First-principles data

Formula  Space group  System  Method  Remark  Result
YSc3Ni4  P21/m  -  r2SCAN  -  rigidity modulus 27 GPa; Young's modulus (Y) 74 GPa
C15 HfFe2  Fd-3m  (331) surface  r2SCAN  -  work function Φ 3.73 eV
tetragonal NdZnSbO  P4/nmm  (1 0 2) slab  band alignment in G0W0 (on r²SCAN's bands)  4f levels left out  ionization energy (G0W0) 4.33 eV; EA (G0W0) 3.42 eV
LiTl7Sn8P8S32  P1  -  HSEsol  -  calculated electronic band gap 2.21 eV
PdPt31S32  Immm  -  r2SCAN  -  net magnetic moment μ 0.00 Bohr magnetons per atom
anti-Ruddlesden-Popper Sr<sub>4</sub>Sb<sub>2</sub>O  -  -  r2SCAN  -  calculated density 4.72 g/cm^3; decomposition energy ΔE<sub>d</sub> (compound minus competing phases) -72 meV atom⁻¹; cohesion energy 3.98 eV per atom
KCr(PO4)F  Pna21  -  r²SCAN+U  -  calculated electronic band gap 2.87 eV
tetragonal CeAsO  I4/mmm  (1 0 1) slab  r2SCAN  -  work function Φ 3.77 eV
AlS  R3m  interstitial Cl  the study of a defect (r²SCAN+rVV10, against HSE06's band edges)  -  defect formation energy E<sub>f</sub> (E<sub>F</sub> at midgap, most favorable chemical potentials) 0.82 eV; formation energy of the interstitial with the Fermi level at midgap, referenced to the pure element -1.65 eV
orthorhombic Ti<sub>3</sub>CSb  Cmcm  (1 3 0) slab  r2SCAN  -  adsorption energy of intact H<sub>2</sub> (r²SCAN) -0.39 eV
tetragonal Ca<sub>4</sub>Sb<sub>2</sub>S  I-42d  (1 0 0) slab  r²SCAN+rVV10  may be polar  surface energy 0.90 J m⁻²
tetragonal ordered InAs<sub>0.25</sub>P<sub>0.75</sub>  I-42m  -  the study of doping limits (r²SCAN, against HSE06's band edges)  -  p-type doping limit above the VBM -0.45 eV; upper limit of the Fermi level under n-type doping, measured down from the CBM -1.04 eV; larger of the doping-limit offsets E<sub>C</sub> − E<sub>lim</sub>(n) and E<sub>lim</sub>(p) − E<sub>V</sub> -0.45 eV
MgFeGe2O6  C2/c  -  r²SCAN+U  -  rigidity modulus 64 GPa; Young's modulus (Y) 165 GPa
cubic La<sub>3</sub>SiCl<sub>3</sub>  I4<sub>1</sub>32  (1 0 0) slab  r2SCAN  -  work function Φ 2.44 eV
tetragonal Be<sub>16</sub>PbGe<sub>8</sub>Si<sub>7</sub>P<sub>32</sub>  I-4  -  r²SCANh  -  average volume per atom 17.2 Å^3/atom
rhombohedral MnCo<sub>2</sub>Al<sub>4</sub>  R-3m  (0001) slab  r2SCAN  -  E<sub>ad</sub> of Cl using r²SCAN -1.811 eV